Calculated properties

With r2SCAN meta-GGA, we obtain for a neutral Cu vacancy in LaCu2Ga3 (space group P6/mmm) (36-atom cell, from the pure elements) an energy of formation of 0.31 eV. Calculations on Te substituting for I in CsH2I (space group Pmmn) (1 in 8) with PBEsol+D3(BJ) (remark: doubtful: it includes the strain energy of another functional's geometry) yield a substitutional energy of 3.18 eV. With HSE06 hybrid DFT, we obtain for triclinic Sn2Ge5 (space group P-1) a DOS within ~0.4 eV of E_F of 0.033 states/eV per atom. With AM05, we obtain for a Zn dopant on an In site (Zn_In) in monoclinic Ba3Pd7In2 (space group C2/m) (1/6 substitution) a DOS within ~0.4 eV of E_F of 0.413 states/eV per atom. With DFT (PBEsol), we obtain for a (110)-oriented tetragonal Mg3PtAu2 surface (space group P4/mmm) (11.2 Å thin film) (remark: doubtful) a DOS within ~0.2 eV of E_F of 0.349 states/eV per atom. With r2SCAN meta-GGA, we obtain for a neutral Au vacancy defect (Vac_Au) in monoclinic La3Au2Cu4 (space group C2/m) (supercell of 27 atoms) a mean outward NN displacement Δr around the defect of -0.042 Å and a maximum atomic displacement in the host lattice of 0.067 Å. Calculations on a sheet of HfSn4S9Se (space group Cm) (1 layer) with HSE06+D3(BJ) yield an ionization potential of 6.82 eV. Calculations on a (311)-oriented L12 MnPt3 surface (5.8 Å thin film) with DFT (PBEsol) yield a mean NN distance of 2.627 Å, a film thickness t from the outermost nuclear positions of 4.491 Å and a minimum interatomic distance of 2.564 Å. With DFT-LDA, we obtain for a (100) film of TaGeSb (about 7 Å thick (on the ordered crystal's own axes), with Nb for the outermost Ta) an E_vac − E_F of 4.54 eV. With r2SCAN meta-GGA, we obtain for BaSrO2 (space group P-6m2) a calculated largest energy gap near the Fermi level of 3.150 eV and a calculated energy separation between the highest filled and lowest empty states of 3.150 eV. With DFT (PBEsol), we obtain for Al substituting for Ni (6-fold site) in ScNi5 (space group P6/mmm) (6.67% Al) (remark: doubtful) a total spin moment per cell of 1.067 μB. With DFT-LDA, we obtain for a neutral Be vacancy defect (Vac_Be) (site 1 of 2) in hexagonal Be2Ru (space group P6_3/mmc) (supercell of 36 atoms) a DOS within ~0.4 eV of E_F of 0.660 states/eV per atom. Calculations on a nanosheet of monoclinic TaMoSe4 (space group Pm) (3 monolayers) with optPBE-vdW yield a DOS within ~0.2 eV of E_F of 0.562 states/eV per atom. With r2SCAN meta-GGA, we obtain for tetragonal MoOBr4 (space group I4) a calculated largest energy gap near the Fermi level of 0.763 eV and a calculated energy separation between the highest filled and lowest empty states of 0.763 eV. With PET-OMat-S (machine-learned potential), we obtain for an Au dopant on an Ag site (Au_Ag) (site 2 of 4) in monoclinic Ag4HgGe2S7 (space group Cc) (1/8 substitution) a substitutional energy of 0.29 eV. With evGW@r2SCAN, we obtain for cubic NaBa4B3N6 (space group Im-3m) a calculated largest energy gap near the Fermi level of 3.655 eV and a calculated energy separation between the highest filled and lowest empty states of 3.655 eV. With HSE06 hybrid DFT, we obtain for the (100) surface of NiAlNO (space group P4/nmm) (3.5 Å film) (remark: doubtful: it includes the strain energy of another functional's geometry) a surface energy of 0.68 J/m2. With r2SCAN+rVV10, we obtain for Au substituting for Cd (next to 1 S and 3 Te) in Cd3Zn5S2Te6 (space group Cm) (1 in 6) (remark: doubtful: it includes the strain energy of another functional's geometry) a substitutional energy of 1.58 eV. Calculations on a Sc dopant on a Hf site (Sc_Hf) in monoclinic Hf2Ni3Cu4 (space group C2/m) (1/8 substitution) with DFT (PBEsol) yield a DOS within ~0.4 eV of E_F of 0.538 states/eV per atom. With r2SCAN+rVV10, we obtain for tetragonal Zr4VCN4 (space group I4mm) a DOS within ~0.2 eV of E_F of 0.411 states/eV per atom, a spin polarisation of the electronic states near the Fermi level of 42.84 % and a largest atomic spin magnetic moment of 1.827 μB. With HSE06 hybrid DFT, we obtain for a Ru dopant on a vanadium site (Ru_V) in tetragonal scheelite BVO (1/4 substitution) (remark: doubtful: the moment doesn't fit the electron count, so bands are partly filled on this k-mesh) a calculated largest energy gap near the Fermi level of 0.912 eV, a calculated energy separation between the highest filled and lowest empty states of 0.000 eV, a total spin moment per cell of 2 μB and a largest atomic spin magnetic moment of 1.405 μB. With HISS, we obtain for a (010)-oriented monoclinic In2Ga2STe5 surface (space group Cm) (8.3 Å thin film) an electron affinity (EA) of 3.85 eV. Calculations on tetragonal Mg2Zn2Al (space group P4/mbm) with PET-OMAD-S (machine-learned potential) yield an elastic constant C44 of 26.44 GPa, a Hill-averaged Poisson ratio of 0.303, a v_L (polycrystal) of 4.888 km s⁻¹, a transverse wave speed c_T in a polycrystalline solid of 2.599 km s⁻¹ and a Θ_D (elastic) of 330.5 K. With HISS, we obtain for a Zn dopant on a Ga site (Zn_Ga) (4-fold site) in orthorhombic Sr2Au4AgGa3 (space group C222) (1/9 substitution) a DOS within ~0.4 eV of E_F of 0.343 states/eV per atom.